First-principles data

D022 NbAl₃ | GGA-PBEsol | elastic constant C13 50.42 GPa | elastic constant C33 284.8 GPa | elastic constant C44 110.2 GPa | Poisson's ratio (Hill average) 0.176 | longitudinal speed of sound in a polycrystal 7.813 km/s | transverse speed of sound in a polycrystal 4.900 km/s
GaBP₂ (space group P3m1) | GGA-PBE | lowest optical phonon at the zone centre (negative if imaginary) 143.8 cm⁻¹